crystal, symmetry, case, functional, remark, result, observed
alpha-quartz SiO2, P3221, interstitial Cr, DD-RSH-CAM, a lower state may be missing; less sure for a partly filled d or f shell; the host's gap may be too wide; this method missed its lab check, (+1/+2) defect level above the top of the valence band 6.29 eV; (+1/+2) defect level below the bottom of the conduction band 4.63 eV; (0/+1) defect level above the top of the valence band 8.55 eV; (0/+1) defect level below the bottom of the conduction band 2.38 eV; (-1/0) defect level above the top of the valence band 9.38 eV; (-1/0) defect level below the bottom of the conduction band 1.54 eV, -
wurtzite AlN, P6_3mc, "C atom occupying a N lattice site neighboring a Si atom occupying an Al lattice site, in its lowest form at each charge", r2SCAN, the pair may not be bound; one charge would lose its carrier to a band; not checked against measurements, "(+1/+2) defect level above the top of the valence band -0.37 eV; dε(+2/+1)/dP, referenced to the VBM -10 meV/GPa; pressure coefficient of the depth of the (+2/+1) charge transition level below the conduction band edge 52 meV/GPa", -
zinc-blende GaAs, -, "As-on-Ga antisite neighboring an O atom occupying an As lattice site, in its lowest form at each charge", HSE06, -, "(-1/+1) defect level above the top of the valence band 1.22 eV; dε(+1/-1)/dP, referenced to the VBM 8 meV/GPa; pressure coefficient of the depth of the (+1/-1) charge transition level below the conduction band edge 110 meV/GPa", -
zinc-blende Si0.5Ge0.5, -, "Nb atom occupying a Si lattice site, an ordered alloy, net spin 1 μB at charge 0 and 2 μB at charge -1", HSE06, -, (-1/0) defect level above the top of the valence band 0.45 eV; (-1/0) defect level below the bottom of the conduction band 0.64 eV, -
monoclinic HfO2, -, "Ti atom occupying a Hf lattice site neighboring the O self-interstitial, in its lowest form at each charge", r2SCAN, not checked against measurements, "(-2/0) defect level above the top of the valence band 1.56 eV; dε(0/-2)/dP, referenced to the VBM 3 meV/GPa; pressure coefficient of the depth of the (0/-2) charge transition level below the conduction band edge 2 meV/GPa", -
α-Si3N4, P31c, interstitial Au, DD-RSH-CAM, "a lower state may be missing; spin-orbit coupling matters here, and is left out; less sure for a partly filled d or f shell; this method missed its lab check", (0/+1) defect level above the top of the valence band 4.46 eV; (0/+1) defect level below the bottom of the conduction band 2.79 eV; (-1/0) defect level above the top of the valence band 4.77 eV; (-1/0) defect level below the bottom of the conduction band 2.48 eV, -
cubic diamond (C), -, N substitutional, G0W0@r2SCAN + r2SCAN relaxation energies, the host's gap may be too narrow; not converged with the cell's size; not checked against measurements, (0/+1) defect level above the top of the valence band 3.84 eV; (-1/0) defect level above the top of the valence band 4.97 eV, "C (diamond, Fd-3m): defect level below the conduction band 1.7 eV (for N, donor)"
alpha-Ga2O3, -, Mg atom occupying a Ga lattice site, DD-RSH-CAM, a charge may not be stable; the carriers may be the host's own; the host's gap may be too wide; this method missed its lab check, (0/+1) defect level above the top of the valence band 1.75 eV; (0/+1) defect level below the bottom of the conduction band 4.15 eV, -
orthorhombic ordered Hf0.5Zr0.5O2, Cmmm, Bi atom occupying a Hf lattice site, G0W0@r2SCAN + r2SCAN relaxation energies, "spin-orbit coupling matters here, and is left out; the host's gap may be too narrow; not converged with the cell's size; not checked against measurements", (-1/+1) defect level above the top of the valence band 1.92 eV, -
zinc-blende CdS, F-43m, Ta on Cd's site, r2SCAN with HSE06 band edges, "spin-orbit coupling matters here, and is left out; less sure for a partly filled d or f shell", (+1/+2) defect level above the top of the valence band 1.49 eV; (+1/+2) defect level below the bottom of the conduction band 0.61 eV, -
rutile SnO2, -, Ir atom occupying a Sn lattice site, r2SCAN with HSE06 band edges, "spin-orbit coupling matters here, and is left out; less sure for a partly filled d or f shell; a charge may not be stable; the carriers may be the host's own; the host's gap may be too narrow", (+2/+3) defect level above the top of the valence band 0.08 eV; (+2/+3) defect level below the bottom of the conduction band 2.77 eV, -
N_Se + V_Se (same atomic plane) in a free-standing 2H-MoSe2 ML, -, -, dielectric-dependent range-separated hybrid r2SCAN, the defect holds the carrier little better than the perfect sheet does; such values missed their lab check, (-2/-1) defect level above the top of the valence band 2.62 eV; (-2/-1) defect level below the bottom of the conduction band -0.18 eV; absolute (-1/-2) transition level (vacuum level = 0) -3.37 eV, -
N_S in the top S plane paired with the nearest-site N_S in the bottom plane of free-standing ML 2H-WS2, -, -, dielectric-dependent range-separated hybrid r2SCAN, such values missed their lab check, (-1/0) defect level above the top of the valence band 1.61 eV; (-1/0) defect level below the bottom of the conduction band 1.31 eV; absolute (0/-1) transition level (vacuum level = 0) -4.82 eV; (-2/-1) defect level above the top of the valence band 2.42 eV; (-2/-1) defect level below the bottom of the conduction band 0.51 eV; absolute (-1/-2) transition level (vacuum level = 0) -4.01 eV, -
monoclinic ordered Ga0.125Al0.875N, Cm, "S atom occupying a N lattice site, an ordered alloy, on the 4b site with 4 Al neighbours at a mean 1.89 Å", HSE06, a lower state may be missing; a less sure level; may be too shallow; the host's gap may be too narrow; this method missed its lab check, (0/+1) defect level above the top of the valence band 5.17 eV; (0/+1) defect level below the bottom of the conduction band 0.06 eV, -
orthorhombic ZrO2, Pca2_1, Ni atom occupying a Zr lattice site, r2SCAN with HSE06 band edges, less sure for a partly filled d or f shell; the host's gap may be too narrow; this method missed its lab check, (-1/0) defect level above the top of the valence band 1.44 eV; (-1/0) defect level below the bottom of the conduction band 4.06 eV; (-2/-1) defect level above the top of the valence band 1.86 eV; (-2/-1) defect level below the bottom of the conduction band 3.64 eV, -
nitrogen-on-oxygen substitutional defect in amorphous indium-gallium-zinc oxide (In:Ga:Zn molar ratio of 1:2:1), -, "at an O site originally bonded to Zn at 1.87 Å, Zn at 1.91 Å, In at 1.99 Å", r2SCAN, "a learned potential made the glass; not checked against measurements, and a related check on crystals missed; one site in one model; includes a lasting rearrangement of the glass", (-1/+1) defect level above the top of the valence band 1.02 eV, -
adsorbed O atom (O_ad) on free-standing monolayer 1T-SnS2, -, -, rev-vdW-DF2, the same atoms are lower as another defect; such values missed their lab check, (0/+2) defect level above the top of the valence band -0.12 eV; (0/+2) defect level below the bottom of the conduction band 1.60 eV; absolute (+2/0) transition level (vacuum level = 0) -7.06 eV, -
single N-for-O substitution in a low-density model of amorphous InGaZnO4 at 5.53 g/cm³, -, "at an O site originally bonded to Zn at 1.98 Å, In at 2.15 Å, In at 2.40 Å, In at 2.40 Å", r2SCAN, "a learned potential made the glass; not checked against measurements, and a related check on crystals missed; one site in one model", (-1/+1) defect level above the top of the valence band 1.12 eV, -
an adatom of Bi on free-standing monolayer 1T-PtSe2, -, -, r2SCAN+rVV10 + spin-orbit coupling, such values missed their lab check, (0/+1) defect level above the top of the valence band 0.08 eV; (0/+1) defect level below the bottom of the conduction band 1.31 eV; absolute (+1/0) transition level (vacuum level = 0) -5.67 eV; (-1/0) defect level above the top of the valence band 0.94 eV; (-1/0) defect level below the bottom of the conduction band 0.46 eV; absolute (0/-1) transition level (vacuum level = 0) -4.81 eV, -
Cu2O, Pn-3m, Be on Cu's site, r2SCAN with HSE06 band edges, "spin-orbit coupling matters here, and is left out; the carriers probably lie mostly on the host's atoms; this method missed its lab check", (-1/+1) defect level above the top of the valence band 1.71 eV; (-1/+1) defect level below the bottom of the conduction band 0.32 eV, -
diamond-cubic Ge, Fd-3m, "interstitial C, net spin 0 μB at charge 0 and 1 μB at charge -1", HISS, the spin is unsure; this method missed its lab check, (-1/0) defect level above the top of the valence band 0.75 eV; (-1/0) defect level below the bottom of the conduction band 0.31 eV, -
rhombohedral BaTiO3, R3m, interstitial Ar, G0W0@r2SCAN + r2SCAN relaxation energies, the carriers may be the host's own; a lower state may be missing; the guest may have taken a host atom's site; the host's gap is unsure; the carriers probably lie mostly on the host's atoms; not converged with the cell's size; not checked against measurements, (+2/+3) defect level above the top of the valence band 0.44 eV, -
diamond cubic Si, Fd-3m, "N substitutional, net spin 0 μB at charge +1 and 1 μB at charge 0", r2SCAN, this method missed its lab check, (0/+1) defect level above the top of the valence band 0.17 eV; (0/+1) defect level below the bottom of the conduction band 0.60 eV, "Si (Fd-3m): defect level below the conduction band 45 meV (for N, donor, 1s(A1) ground state), defect level below the conduction band 0.33 eV (for N, donor, off-center substitutional site)"
GeSi3, P-4m2, "In on Ge's site, an ordered alloy", HSE06, may be too deep; this method missed its lab check, (-1/0) defect level above the top of the valence band 0.14 eV; (-1/0) defect level below the bottom of the conduction band 0.78 eV, -
"W_S point defect in 1L Janus WSSe (2H), free-standing", -, -, dielectric-dependent range-separated hybrid r2SCAN, such values missed their lab check, (+1/+2) defect level above the top of the valence band -0.22 eV; (+1/+2) defect level below the bottom of the conduction band 2.98 eV; absolute (+2/+1) transition level (vacuum level = 0) -6.34 eV; (0/+1) defect level above the top of the valence band 1.07 eV; (0/+1) defect level below the bottom of the conduction band 1.70 eV; absolute (+1/0) transition level (vacuum level = 0) -5.05 eV, -
zinc-blende AlP, -, Co atom occupying an Al lattice site, r2SCAN with HSE06 band edges, less sure for a partly filled d or f shell; this method missed its lab check, (0/+1) defect level above the top of the valence band 0.41 eV; (0/+1) defect level below the bottom of the conduction band 1.88 eV; (-1/0) defect level above the top of the valence band 0.86 eV; (-1/0) defect level below the bottom of the conduction band 1.42 eV, -
paratellurite (TeO2), -, Al atom occupying a Te lattice site, r2SCAN with HSE06 band edges, the host's gap may be too narrow; the carriers probably lie mostly on the host's atoms, (-3/-1) defect level above the top of the valence band 3.12 eV; (-3/-1) defect level below the bottom of the conduction band 1.05 eV, -
substitutional V on the W site next to a vacancy of Se in a freestanding 2H-WSe2 monolayer, -, -, rev-vdW-DF2, such values missed their lab check, (-2/-1) defect level above the top of the valence band 2.29 eV; (-2/-1) defect level below the bottom of the conduction band -0.69 eV; absolute (-1/-2) transition level (vacuum level = 0) -3.03 eV, -
B-Nb2O5, -, Mo atom occupying a Nb lattice site, DD-RSH-CAM, less sure for a partly filled d or f shell; a charge may not be stable, (-1/0) defect level above the top of the valence band 3.86 eV; (-1/0) defect level below the bottom of the conduction band 1.11 eV; (-2/-1) defect level above the top of the valence band 3.86 eV; (-2/-1) defect level below the bottom of the conduction band 1.10 eV, -
rutile GeO2, P4_2/mnm, "Mn atom occupying a Ge lattice site, in its lowest form at each charge", DD-r2SCAN, not checked against measurements, "(-1/0) defect level above the top of the valence band 3.06 eV; dε(0/-1)/dP, referenced to the VBM 36 meV/GPa; pressure coefficient of the depth of the (0/-1) charge transition level below the conduction band edge 16 meV/GPa", -
zinc-blende AlSb, -, Mn atom occupying an Al lattice site, DD-RSH-CAM, "spin-orbit coupling matters here, and is left out; may be too deep; less sure for a partly filled d or f shell; this method missed its lab check", (-1/0) defect level above the top of the valence band 0.28 eV; (-1/0) defect level below the bottom of the conduction band 1.51 eV, -
vacancy of Pd in free-standing monolayer PdSe2 (pentagonal), -, -, r2SCAN+rVV10 + spin-orbit coupling, such values missed their lab check, (-2/-1) defect level above the top of the valence band 2.13 eV; (-2/-1) defect level below the bottom of the conduction band -0.53 eV; absolute (-1/-2) transition level (vacuum level = 0) -3.48 eV, -